[r2SCAN+rVV10] C16H16N2OS (P-1): effective mass of electrons = 5.30 m_e
[r2SCAN meta-GGA] CuMnSnS4 (Imma): cell volume per atom = 19.3 A^3/atom